an N dangling bond (backed by three Ga) with S in place of the N near the interface of SiO2 on the polar faces of Al0.25Ga0.75N (1.1 Å into the Al0.25Ga0.75N from interface 2, the N face, (000-1), of Al0.25Ga0.75N against SiO2) was studied in DFT-r2SCAN (remark: one site in one model; the defect moves or rebonds away from this site; the same calculation in HSE06 missed its lab check), where its +2/0 trap level above the Al0.25Ga0.75N valence band edge equals 0.60 eV.